Simulation summary

β-Si3N4(0001) with 6.0 NH2 and 6.0 NH per nm², gain peak (mostly the C-H stretch of CH3 bonded to O) in the infrared difference spectrum (after less before, reacting groups only, field normal to the surface, 20 cm-1 line width) of the step N-H* + Hf(OMe)4 → N-Hf(OMe)3* + MeOH, 1.5 nm² cell by r²SCAN+rVV10 (remark: not checked against measurements; the product may have lower forms) => infrared intensity gained (per cell, as that of one line of the same height) 88 km/mol
a-SiO$_2$ terminated by OH at an areal density of 4.1 nm⁻², gain peak (mostly the O-H stretch of hydrogen-bonded OH bonded to Si; the higher in wavenumber of 2 such) in the infrared difference spectrum (after less before, reacting groups only, field normal to the surface, 20 cm-1 line width) of the step O-H* + Hf(NEtMe)4 → O-Hf(NEtMe)3* + HNEtMe, 1.5 nm² cell by r²SCAN+rVV10 (remark: not checked against measurements; one small patch, and a learned potential made the glass; the product may have lower forms) => infrared intensity gained (per cell, as that of one line of the same height) 18 km/mol
(2×1)-reconstructed Ge(100) surface with each dimer atom capped by a single H, gain peak (mostly the umbrella of CH3 bonded to N; the higher in wavenumber of 2 such) in the infrared difference spectrum (after less before, reacting groups only, field normal to the surface, 20 cm-1 line width) of the step Ge-H* + SiMe3(NMe2) → Ge-NMe2* + SiHMe3, 1.3 nm² cell by r²SCAN+rVV10 (remark: not checked against measurements; this method's intensities are noisy on Si and Ge, and weak ones by twofold or more; the product may have lower forms) => infrared intensity gained (per cell, as that of one line of the same height) 3.6 km/mol
otherwise H-saturated Si(110) surface, gain peak (mostly the Si-H stretch of SiH3 bonded to Si) in the infrared difference spectrum (after less before, reacting groups only, field normal to the surface, 20 cm-1 line width) of the step Si2H6(g) → Si2H5* + H* (at two bonded surface atoms (bare Si and bare Si)), 1.3 nm² cell by r²SCAN+rVV10 (remark: not checked against measurements; this method's intensities are noisy on Si and Ge, and weak ones by twofold or more; the product may have lower forms) => infrared intensity gained (per cell, as that of one line of the same height) 60 km/mol
diamond C(111):H surface (one H per top-layer C), gain peak (mostly the symmetric C-H stretch of CH3 bonded to Si) in the infrared difference spectrum (after less before, reacting groups only, field normal to the surface, 20 cm-1 line width) of the step C-H* + SiMe3(NMe2) → C-SiMe3* + HNMe2, 0.9 nm² cell by r²SCAN+rVV10 (remark: not checked against measurements; the product may have lower forms) => infrared intensity gained (per cell, as that of one line of the same height) 17 km/mol
OH-terminated 4H-SiC(0001) (one OH per surface Si atom), gain peak (mostly the antisymmetric deformation of CH3 bonded to Si; the lower in wavenumber of 2 such) in the infrared difference spectrum (after less before, reacting groups only, field normal to the surface, 20 cm-1 line width) of the step O-H* + SiMe3(NMe2) → O-SiMe3* + HNMe2, 1.0 nm² cell by r²SCAN+rVV10 (remark: not checked against measurements; an idealized termination; the product may have lower forms) => infrared intensity gained (per cell, as that of one line of the same height) 2.3 km/mol
hydroxylated α-Al$_2$O$_3$(0001) slab bearing 15.3 bridging OH per square nanometer of surface, gain peak (mostly the bend of OH bonded to two Al and Hf) in the infrared difference spectrum (after less before, reacting groups only, field normal to the surface, 20 cm-1 line width) of the step O-H* + Hf(MeCp)2Me(OMe) → O-Hf(MeCp)2(OMe)* + CH4, 1.4 nm² cell by r²SCAN+rVV10 (remark: not checked against measurements; the product may have lower forms) => infrared intensity gained (per cell, as that of one line of the same height) 35 km/mol
hydroxylated MgO(111), with 13.1 bridging OH per nm², gain peak (mostly the symmetric C-H stretch of CH3 bonded to Si) in the infrared difference spectrum (after less before, reacting groups only, field normal to the surface, 20 cm-1 line width) of the step O-H* + SiMe3(NMe2) → O-SiMe3* + HNMe2, 0.9 nm² cell by r²SCAN+rVV10 (remark: not checked against measurements; the product may have lower forms) => infrared intensity gained (per cell, as that of one line of the same height) 3.2 km/mol
hydroxylated monoclinic HfO$_2$(-111) with terminal and bridging OH densities of 2.3 and 2.3 nm⁻² respectively, gain peak (mostly the wag of CH2 bonded to C and S) in the infrared difference spectrum (after less before, reacting groups only, field normal to the surface, 20 cm-1 line width) of the step OH* + EtSH → SEt* + H2O, 1.3 nm² cell by r²SCAN+rVV10 (remark: not checked against measurements; the product may have lower forms) => infrared intensity gained (per cell, as that of one line of the same height) 4.9 km/mol
clean Si0.25Ge0.75(001)-2×1, gain peak (mostly the Si-H stretch of SiH bonded to two Ge and Si) in the infrared difference spectrum (after less before, reacting groups only, field normal to the surface, 20 cm-1 line width) of the step Si2H6(g) → Si2H5* + H* (at the two atoms of one dimer (bare Si and bare Si)), 2.5 nm² cell by r²SCAN+rVV10 (remark: not checked against measurements; this method's intensities are noisy on Si and Ge, and weak ones by twofold or more; the product may have lower forms) => infrared intensity gained (per cell, as that of one line of the same height) 10 km/mol
hydroxylated m-ZrO$_2$(-111) surface at a bridging OH coverage of 4.5 nm⁻², gain peak (mostly the O-H stretch of OH bonded to two Zr; the higher in wavenumber of 2 such) in the infrared difference spectrum (after less before, reacting groups only, field normal to the surface, 20 cm-1 line width) of the step O-H* + HfCl4 → O-HfCl3* + HCl, 1.3 nm² cell by r²SCAN+rVV10 (remark: not checked against measurements; the product may have lower forms) => infrared intensity gained (per cell, as that of one line of the same height) 1.6 km/mol
AlN(10-10), with one NH2 on each top Al and one H on each top N, gain peak (mostly the antisymmetric C-H stretch of CH3 bonded to N; the lower in wavenumber of 2 such) in the infrared difference spectrum (after less before, reacting groups only, field normal to the surface, 20 cm-1 line width) of the step N-H* + Hf(NMe2)4 → N-Hf(NMe2)3* + HNMe2, 0.9 nm² cell by r²SCAN+rVV10 (remark: not checked against measurements; noisy force constants; the product may have lower forms) => infrared intensity gained (per cell, as that of one line of the same height) 110 km/mol
Ru(0001) (clean), gain peak (mostly the antisymmetric deformation of CH3 bonded to N) in the infrared difference spectrum (after less before, reacting groups only, field normal to the surface, 20 cm-1 line width) of the step Hf(NMe2)4 → Hf(NMe2)3* + NMe2*, 1.0 nm² cell by r²SCAN+rVV10 (remark: not checked against measurements; the product may have lower forms) => infrared intensity gained (per cell, as that of one line of the same height) 2.4 km/mol